Simulation summary

Pd₄SiGe₃ (#6) by DFT (PBE) -> volume 16.4 Å³ per atom